When migration of cobalt in the plane of the coincidence interface between Ir(111) and the Ti-terminated (111) face of TiN (domain-matched at 16:13 surface unit cells, 13.9° twist, TiN carrying strains of 0.8% and 0.8%) is calculated with RPBE (remark: the same calculation in r2SCAN missed its lab check; an idealized interface), the E_m of the Co–vacancy complex on Ir sites, ∥ [-101] is 2.40 eV and the E_m of the Co–vacancy complex on Ir sites, ∥ [1-21] is 2.40 eV.